r2SCAN run on LaPdGa2Al (space group I-4m2, tetragonal) finished: elastic stiffness constant C11 = 149 GPa, elastic stiffness constant C12 = 49.4 GPa, elastic stiffness constant C13 = 78.7 GPa, elastic stiffness constant C33 = 144 GPa, elastic stiffness constant C44 = 42.6 GPa, elastic stiffness constant C66 = 43.6 GPa
r2SCAN run on Y3Pt2Sn3 (space group Cmcm) finished: elastic stiffness constant C11 = 167 GPa, elastic stiffness constant C12 = 60.7 GPa, elastic stiffness constant C13 = 83.7 GPa, elastic stiffness constant C22 = 172 GPa, elastic stiffness constant C23 = 61.5 GPa, elastic stiffness constant C33 = 148 GPa
r2SCAN run on Ba6IrPt (space group R-3, rhombohedral) finished: elastic stiffness constant C15 = -0.7 GPa
r²SCAN+rVV10 run on Td-NbIrTe4 finished: elastic stiffness constant C44 = 5.3 GPa, elastic stiffness constant C55 = 21.0 GPa, elastic stiffness constant C66 = 39.9 GPa